Simulation summary

Calculations on the cementite-type tricobalt carbide (100) surface (Co termination above C) with r2SCAN yield a surface energy of 2.61 J m⁻². With r2SCAN, we obtain for the CoMnP (100) surface (Pnma, #62) (Mn termination above Co) a surface energy of 1.97 J m⁻². With r2SCAN+U, we obtain for the disodium manganese diphosphate (001) surface (P-1, #2) (NaO termination above P) a surface energy of 0.52 J m⁻². Calculations on the CoZr₂H₅ (211) surface (P4/ncc, #130) (H termination above H and H) with r2SCAN yield a surface energy of 1.41 J m⁻². Calculations on the tetrapotassium decachloro-μ-oxodiruthenate (101) surface (I4/mmm, #139) (half a layer of K termination above 2 Cl) with r2SCAN+rVV10 yield a surface energy of 0.25 J m⁻². With r2SCAN+rVV10, we obtain for the ScAs₃S₆ (001) surface (P2₁/m, #11) (S (out of AsS₂) termination above AsS (out of AsS₂) and As) a surface energy of 0.22 J m⁻². Calculations on the (101) surface of Ga2VO4 (Imma) (ending in half a plane of V over Ga) with r2SCAN yield a surface energy of 1.21 J m⁻². Calculations on the (101) surface of SrAu4Cd2 (I4/mmm) (ending in half a plane of Sr over Cd) with r2SCAN yield a surface energy of 0.86 J m⁻². With r2SCAN, we obtain for the B2 AuMg (111) surface (half a layer of Au termination above Mg) a surface energy of 1.06 J m⁻². Calculations on the GaBaGe (0001) surface (P6₃/mmc, #194) (half a layer of Ba termination above Ge) with r2SCAN yield a surface energy of 0.91 J m⁻². With r2SCAN, we obtain for the BaP₈ (010) surface (P-1, #2) (P termination above BaP₂) a surface energy of 0.66 J m⁻². Calculations on the lead tetroxide (100) surface (Pbam, #55) (2 O termination above 3 Pb) with r2SCAN yield a surface energy of 0.32 J m⁻². With r2SCAN, we obtain for the Co₂TbSi₂ (001) surface (I4/mmm, #139) (half a layer of Tb termination above Si) a surface energy of 1.94 J m⁻². With r2SCAN, we obtain for the (0001) surface of Ba3YRu2O9 (P63/mmc) (ending in half a plane of Y over 3 O) a surface energy of 1.46 J m⁻². Calculations on the Ta₁₅Ba₂O₃₂ (0001) surface (R-3, #148) (half a layer of Ta termination above Ba) with r2SCAN yield a surface energy of 1.02 J m⁻². Calculations on the Cu3Au-type Pt₃V (100) surface (half a layer of Pt termination above VPt) with r2SCAN yield a surface energy of 2.35 J m⁻². Calculations on the GaCuRh₂ (110) surface (Fm-3m, #225) (GaCuRh2 termination above GaCuRh2) with r2SCAN yield a surface energy of 1.93 J m⁻². With r2SCAN, we obtain for the (100) surface of Ca2Nb2O7 (P21) (ending in O over Nb, O and NbO) a surface energy of 1.08 J m⁻². With r2SCAN, we obtain for the Ag₂CrO₆P (20-1) surface (C2/m, #12) (2 Ag termination above O) a surface energy of 0.36 J m⁻². With r2SCAN, we obtain for the Na₂CsBO₃ (110) surface (Pmmn, #59) (half a layer of Cs termination above Na) a surface energy of 0.43 J m⁻². With r2SCAN, we obtain for the (100) surface of SrBi2Ta2O9 (Aea2) (ending in half a plane of O over SrBi2Ta2O3) a surface energy of 1.19 J m⁻². Calculations on a (0001) slab of sederholmite (nickel monoselenide) (half a layer of Se termination above Ni) with r2SCAN yield a surface energy of 0.85 J m⁻². Calculations on the (310) surface of ScTeSe4 (C2/m) (ending in half a plane of Te over Se) with r2SCAN+rVV10 yield a surface energy of 0.19 J m⁻². With r2SCAN, we obtain for the (0001) surface of Ba5Er2Al2ZrO13 (P63/mmc) (ending in half a plane of BaO over Al) a surface energy of 1.06 J m⁻².